surface reaction BHOCH(CH₂N(CH₃)₂)(CH₃)(ads) → BOCH(CH₂N(CH₃)₂)(CH₃)(ads) + H(ads) on Cu(111) / r²SCAN+rVV10//rev-vdW-DF2 (remark: not checked against measurements) / energy change of the surface reaction, each species adsorbed on its own: -0.03 eV
gas-phase silylation reaction WF₆ + SiHCl₃ → W(SiCl₃)F₅ + HF / transition-state theory with Eckart tunneling on ωB97M-V//ωB97X-D3(BJ) (remark: not checked against measurements) / log10 of the high-pressure-limit rate constant (cm³ molecule⁻¹ s⁻¹) at 100 °C: -47.2 / log10 of the high-pressure-limit rate constant (cm³ molecule⁻¹ s⁻¹) at 200 °C: -40.3 / log10 of the high-pressure-limit rate constant (cm³ molecule⁻¹ s⁻¹) at 300 °C: -35.8 / log10 of the high-pressure-limit rate constant (cm³ molecule⁻¹ s⁻¹) at 400 °C: -32.5
ZrO₂:Y,Gd (P21/c monoclinic), Y on 6.25% and Gd on 6.25% of cation sites, compensating vacancies on 3.12% of O sites, stress-free, one quasi-random Zr28Y2Gd2O62 cell / r²SCAN+rVV10 / mean qB(Y): 2.24 e / mean qB(Zr): 2.67 e / mean qB(Gd): 2.20 e / mean qB(O): -1.35 e
NH₃ adsorbed on hydroxylated rutile SnO₂(110), with 4.7 terminal OH and 4.7 bridging OH per nm², coverage 0.78 per nm², reacted: NH4 (with H from the surface, unbound) / RPBE-D3//r²SCAN+rVV10 (remark: not checked against measurements; depends on the slab's thickness; other products may be lower) / ΔE_ads, reactive, from the gas phase (exothermic < 0): -0.56 eV